DFT results

With scalar-relativistic ωB97M-V, we obtain for a neutral F atom interacting with a neutral Si atom in vacuum (lowest electronic state found, relative to the separate atoms) (remark: not checked against measurements) an interaction energy (0.35 Å apart) of 860.2 eV, an interaction energy (0.4 Å apart) of 608.5 eV, an interaction energy (0.45 Å apart) of 444.5 eV, an interaction energy (0.5 Å apart) of 335.1 eV, an interaction energy (0.6 Å apart) of 207.3 eV and an interaction energy (0.7 Å apart) of 131.7 eV.
With scalar-relativistic Hartree-Fock, we obtain for an isolated neutral La–La atom pair (lowest electronic state found, relative to the separate atoms) (remark: not checked against measurements) an interaction energy (1.4 Å apart) of 90.05 eV, an interaction energy (1.5 Å apart) of 62.61 eV, an interaction energy (1.6 Å apart) of 43.29 eV, an interaction energy (1.8 Å apart) of 20.57 eV, an interaction energy (2 Å apart) of 9.513 eV and an interaction energy (2.2 Å apart) of 4.152 eV.